Computed values

Q: What does r2SCAN+rVV10 give for Co1 Ni4 Pd1 (space group Cm, #8)?
A: The electronic density of states near the Fermi level (within about 0.4 eV) is 1.030 states/eV per atom, the electron spin polarization in an energy window around EF is -72.56 % and the max. atomic spin moment ms is 2.041 μB.

Q: What does PBEsol give for a neutral Ti vacancy defect (v_Ti) (next to 2 Bi and 10 Ti) in Bi1 Ti7 (space group I4/mmm, #139) (32-atom host supercell, Bi-rich regime)?
A: The E_form is 1.74 eV.

Q: What does PBEsol+DMFT give for CoNiGe (space group P-62m)?
A: The largest local d moment surviving at long times in the paramagnet is 0.314 μB, the highest instantaneous on-site magnetic moment of the d electrons is 1.418 μB and the quasiparticle mass enhancement is 1.608.

Task: estimate the WC result for the Cu3 Mg1 Zn2(10-10) surface (space group P6_3/mmc, #194) (7.2 Å thick film) (remark: doubtful: it includes the strain energy of another functional's geometry).
Answer: γ_surf 1.95 J m⁻²

Q: What does vdW-DF2 give for PbSn2HgSe4 (space group P2/m)?
A: The electronic density of states near the Fermi level (within about 0.4 eV) is 0.321 states/eV per atom.

Q: What does HSEsol give for the F2 Fe2 O1 Se2 Sr2(100) surface (space group I4/mmm, #139) (4.0 Å thick film)?
A: The max. atomic spin moment ms is 3.460 μB.

Q: What does MACE-MPA-0 (machine-learned potential) give for MnCo2In (space group Fm-3m)?
A: The mean atomic volume is 13.7 Å³ per atom.

Task: estimate the r2SCAN result for a neutral Fe-on-Ni antisite in FeNi2 (space group P-3m1) (27-atom cell).
Answer: electronic density of states near the Fermi level (within about 0.4 eV) 0.829 states/eV per atom, electron spin polarization in an energy window around EF -66.84 %, net μ_spin per cell 40.48 μB and max. atomic spin moment ms 3.092 μB

Q: What does r2SCAN+rVV10 give for a neutral Ta vacancy (site 1 of 2) in HfTaNbC3 (space group P3m1) (48-atom cell, from the pure elements)?
A: The E_form is 5.75 eV.

Task: estimate the HSE06 result for O-site Si (Si_O) in Ge1 Mg2 O4 (space group Fd-3m, #227) (1 in every 32 substituted).
Answer: unit-cell parameter a 8.356 angstrom, average distance from the dopant site to its nearest neighbor 2.163 angstrom and ΔV/V (per-atom volumes) 3.948 %

Task: estimate the PBEsol result for the Ni8 P1(110) surface (space group I4/mmm, #139) (10.3 Å thick film).
Answer: WF 5.05 eV

Q: What does r2SCAN give for Sr2Ca4SeTe5 (space group C2/m)?
A: The formation energy from the elements is -2.00 eV/atom.

Task: estimate the MS0 result for In substituting for Mg in MgZnSn2As4 (space group I-4) (1 in 5) (remark: doubtful: it includes the strain energy of another functional's geometry).
Answer: ΔE_sub 1.32 eV

Task: estimate the r2SCAN result for Ge3 Pb5 (space group Fmm2, #42).
Answer: formation energy from the elements 0.22 eV/atom

Task: estimate the r2SCAN result for a neutral Sn vacancy defect (v_Sn) in Ag1 Ba1 Na1 S4 Sn1 (space group I-4, #82) (supercell of 32 atoms).
Answer: average displacement of first-nearest-neighbor atoms away from the defect site 0.012 angstrom and largest displacement magnitude among host-lattice atoms 0.764 angstrom

Q: What does r2SCAN give for Ni substituting for Rh in Sc4RhCo2Zn (space group R-3m) (1 in 4)?
A: The electronic density of states near the Fermi level (within about 0.4 eV) is 0.580 states/eV per atom, the electron spin polarization in an energy window around EF is -0.15 %, the net μ_spin per cell is 4.03 μB and the max. atomic spin moment ms is 1.360 μB.

Task: estimate the HSE06 result for a neutral F interstitial (F_i) in Nb1 O8 Sc1 Si2 (space group I-4, #82) (vs. pure elements, 48 atoms/cell) (remark: doubtful: it includes the strain energy of another functional's geometry).
Answer: E_form 2.33 eV

Q: What does PBEsol give for a neutral Ti vacancy defect (v_Ti) (3-fold site) in C1 N4 Ti8 (space group R-3m, #166) (supercell of 26 atoms)?
A: The electronic density of states near the Fermi level (within about 0.4 eV) is 0.503 states/eV per atom.

Task: estimate the PET-OMAD-S (machine-learned potential) result for a neutral Cu vacancy in ScCu4ZnAl2 (space group P4/mmm) (32-atom cell, from the pure elements).
Answer: E_form 0.53 eV

Q: What does HSE06 give for fluorite-type PtSn2?
A: The electronic density of states near the Fermi level (within about 0.2 eV) is 0.285 states/eV per atom and the mean Fermi velocity ⟨vF⟩ is 10.34 10⁵ m/s.

Task: estimate the r2SCAN+rVV10 result for a neutral Ga-on-Ni antisite (Ga_Ni) in Ga1 Ni1 V1 (space group P6_3/mmc, #194) (supercell of 36 atoms).
Answer: electronic density of states near the Fermi level (within about 0.4 eV) 0.969 states/eV per atom

Q: What does optB88-vdW give for the C2 Mo1 Ta1 V1(11-20) surface (space group R3m, #160) (4.5 Å thick film)?
A: The WF is 4.09 eV.

Task: estimate the r2SCAN result for Fe substituting for Sn in Ti5Sn3 (space group P63/mcm) (1 in 12).
Answer: ΔE_sub 1.66 eV

Task: estimate the PET-OMat-S (machine-learned potential) result for Zr-site Bi (Bi_Zr) (site 1 of 2) in N6 Nb1 Ti3 Zr2 (space group P3m1, #156) (1 in every 8 substituted).
Answer: ΔE_sub 7.10 eV